[DFT-r2SCAN] monoclinic Bi4Ni3 (space group C2/m): interband ε2 (0.5 eV) = 98, interband ε2 (0.75 eV) = 67, interband ε2 (1 eV) = 52, interband ε2 (1.25 eV) = 37, interband ε2 (1.5 eV) = 26, interband ε2 (2 eV) = 20